First-principles data

α-cristobalite SiO2(101) with 4.9 single silanols per nm², surface O atom (bonded to Si, and to W of the adsorbate; 0.4 Å below the adsorbate-free surface's top heavy atom) beside the adsorbed product of the step O-WCl3(OH)* + H2O → O-WCl2(OH)2* + HCl (earlier: WCl5 binds at O-H and loses Cl as HCl, then H2O replaces the grafted group's Cl with OH, releasing HCl), coverage 0.61 per nm²; r2SCAN+rVV10 (remark: the product may have lower forms); bond distance R(O–Si): 1.63 angstrom; O–W(ads) bond length: 1.87 angstrom